Calculated properties

OH-covered SiO2 (101) surface (α-cristobalite model) with 4.9 (Si-O)3Si-OH groups per nm², etch step (*O)2(*S)SiF + HF(g) + NH3(g) → (*O)(*S)SiF2 + *OH + NH3(g) (HF breaking the Si-O back bond, with NH3 as the proton's relay; S in place of one of the site's O neighbours), lateral cell area of 1.63 nm²
functional: ωB97M-V//r2SCAN+rVV10
remark: not checked against measurements; a proton is already shared or passed in the adsorbed state
pre-reaction coadsorption energy of both molecules, negative when bound: -1.51 eV

Mo(110), with half a layer of O in threefold hollows (2×1), band of the rock of CH3 bonded to N (mixed with the antisymmetric N-C stretch of CH3 bonded to N; the 4th highest in wavenumber of 4 such; one mode per cell) at the reacting site after the step SiMe3(NMe2) → SiMe3* + NMe2*, 1.1 nm² cell
functional: GGA-PBEsol
remark: not checked against measurements; the product may have lower forms
absolute IR intensity A per cell (E-field perpendicular to the surface): 0.2 km/mol

a-Al2O3 with an areal fluorine density of 7.2×10¹⁴ cm⁻², ligand transfer F* + HI → I* + HF, which hands I to a top Al atom (originally bonded to 2 O and 2 F), lateral cell area of 1.11 nm²
functional: ωB97M-V//r2SCAN+rVV10
remark: not checked against measurements; one patch of a glass that a learned potential made; the surface is metastable, as it has a lower form
adsorption energy before reaction (negative if bound): -0.56 eV
E_rxn, isolated reactants to isolated products: 0.32 eV
ΔE from separated reactants to adsorbed products, prior to desorption: 0.16 eV
E_des of the gaseous product: 0.15 eV

wurtzite gallium nitride (P6_3mc), defect pair of a Li atom occupying a Ga lattice site and a Zn atom occupying a Ga lattice site (LiGa–ZnGa), spin-polarized, total moment 2 μB at charge state -1 and 1 μB at charge state -2
functional: HISS
remark: the pair isn't bound at some charges; such values missed their lab check
Franck–Condon shift d_FC in charge state -1, from the geometry of charge state -2: 0.79 eV
Huang-Rhys parameter for charge state -1, from the relaxed geometry of charge state -2: 19
effective phonon energy at charge -1, -1/-2 configuration coordinate: 37 meV
Franck–Condon shift d_FC in charge state -2, from the geometry of charge state -1: 0.90 eV
Huang-Rhys parameter for charge state -2, from the relaxed geometry of charge state -1: 19
effective phonon energy at charge -2, -1/-2 configuration coordinate: 44 meV

pre-reaction complex of the gas-phase protolysis Sn(CH3O)2(CH3)2 + CH3OH → Sn(CH3O)3(CH3) + CH4, calculated as a singlet
functional: ωB97M-V//ωB97X-D3(BJ)
remark: not checked against measurements
enthalpy change from the free reactants at 298 K: -39.1 kJ mol⁻¹

conversion of surface-bound cyclo[C(CH3)CH(O)CHCHCH] to cyclo[C(CH3)CH(O)CHCCH] by O adatoms, with OH* as co-product, on Ir(100)
functional: harmonic transition-state theory on optB88-vdW//rev-vdW-DF2
remark: the same calculation in rev-vdW-DF2 missed its lab check on barriers; the barrier may be too low, as DFT didn't follow the whole path
log10(k_f/s⁻¹) at 200 °C, per site at unit coverages: 0.2
log10(k_f/s⁻¹) at 300 °C, per site at unit coverages: 2.4
log10(k_f/s⁻¹) at 400 °C, per site at unit coverages: 4.0
log10 of the reverse rate coefficient in s⁻¹ per surface site at 300 °C, for unit coverages of the reacting species: 4.9

single Mo atom adsorbed on Au(111) at a biaxial strain of −1.5%
functional: GGA-PBEsol
remark: the same calculation in r2SCAN+rVV10 missed its lab check on metal adatoms; the adatom is metastable, as it's lower once it enters or rearranges the surface
E_ads (vs. isolated atom, negative = bound): -2.828 eV

4H-silicon carbide, defect pair of a Sc atom occupying a Si lattice site and the F interstitial (Sc_Si–F_i), 4H polytype, charge state +1, point group Cs
functional: PBEsol at r2SCAN's lattice
d(F–C) at the defect: 1.452 Å

a single Mn adatom on bare NiAl(110), unreacted with the surface
functional: r2SCAN+rVV10
remark: this method missed its lab check
adatom binding energy E_b, free-atom reference (positive = bound): 2.92 eV

solution-phase reaction H3PO4 + Sn(OH)3(OSiF3) → SiF3(OP(O)(OH)2) + Sn(OH)4 (solvent: water), undissociated species, c = 1 mol/L, pure H2O as implicit solvent only
functional: DLPNO-CCSD(T)/CBS//B3LYP-D4 plus ωB97M-V/SMD solvation
remark: checked against only a few measurements
free energy of reaction ΔG_r (T = 25 °C): 24.1 kJ mol⁻¹

m-HfO2 (001) slab in vacuum (P21/c, 6 cation layers), 2×1 surface cell, unpassivated surfaces, 1 La_Hf and 1 F_O co-doping per 53 Å² supercell, dopants in the first (outermost) cation layer
functional: PBEsol on r2SCAN+rVV10 geometries
remark: the same calculation in r2SCAN+rVV10 missed its lab check
dopant segregation energy (mid-film reference, negative when segregation is favored): -2.904 eV per La

F adatom on Os(0001)
functional: r2SCAN+rVV10
remark: this method missed its lab check on barriers
E_a for hopping along the fast-diffusion direction: 0.191 eV

decomposition of surface-bound SiBr2I to surface-bound SiBrI and Br on Si-terminated ZrSi2(021) (c < a < b)
functional: rev-vdW-DF2
remark: this method missed its lab check; the saddle is mainly another motion than the bond's breaking
activation barrier relative to the adsorbed reactant: 0.33 eV

monoclinic gallium oxide, defect pair of an Al atom occupying a Ga lattice site and a Zn atom occupying a Ga lattice site (AlGa–ZnGa), charge 0, spin 1/2, on the Ga site with 4 O at a mean 1.84 Å and the Ga site with 6 O at a mean 2.00 Å, about C1 symmetry, nucleus: Zn with 4 O at 1.89 to 2.03 Å, part of the defect, 2.03 Å from the atom with the most spin
functional: PBEsol on HSE06 geometries
remark: the isotropic part lacks core polarization
a_iso(⁶⁷Zn): -11.1 MHz
b(⁶⁷Zn) (hyperfine convention A∥ = a + 2b): -2.60 MHz

SiO2/4H-SiC(1-100) stack, O atom (bonded to 1 H at 1.04 Å and 2 Si at 1.74 to 1.79 Å; bonded to the added H; 0.4 Å into the amorphous SiO2 from the interface) at interstitial H (charge +1; 1.3 Å into the amorphous SiO2 from the interface) in a stack
functional: r2SCAN ΔSCF on HSE06 geometries
remark: atoms' shifts narrowly missed their lab check; one small model of the interface
O 1s chemical shift from the average binding energy in the bulk-like region of the amorphous SiO2 in the absence of the defect: 2.20 eV

adsorbed SiH3Cl → adsorbed SiH2Cl + adsorbed H on Co/Si-terminated CoSi(100) bearing 3.2 Me-amd ligands per nm², 1.56 nm² cell, Me-amd: N,N'-dimethylacetamidinate
functional: RPBE//rev-vdW-DF2
remark: the layer has a lower arrangement that the search missed; the surface itself rearranges; the layer rearranges into a higher form than its reference, and a lower one may exist; the clean surface's cell may differ in width
transition-state energy relative to that on the clean surface, both referenced to the gas phase: 1.44 eV